Simulation summary

DFT (PBEsol) run on α-cristobalite SiO₂(101) slab bearing 4.9 single silanols (≡Si-OH) per square nanometer of surface, band of the torsion of OH bonded to Si (mixed with the motion of the slab's own bonds; the highest in wavenumber of 3 such; one mode per cell) at the reacting site after the step Si-O-H* + HfCl4 → Si-O-HfCl3* + HCl (earlier: SiCl4 binds at O-H and loses Cl as HCl, then H2O replaces the grafted group's Cl with OH, releasing HCl (three times)), 1.6 nm² cell (remark: such values missed their lab check in r2SCAN+rVV10; the product may have lower forms; less sure, as it couples to atoms that were held) finished: harmonic frequency = 843 cm⁻¹